First-principles data

compound  case  functional  remark  Bader charge of Al (ground state) [e]  Bader charge of Al (with the core hole, counting its charge) [e]
amorphous Al2O3 with a surface fluorine density of 7.2 nm⁻²  surface Al atom (bonded to 2 F and 2 O; 1.0 Å below the surface's top heavy atom)  r2SCAN on r2SCAN+rVV10 geometries  one small patch, and a learned potential made the glass; the surface is metastable, as it has a lower form  2.50  3.00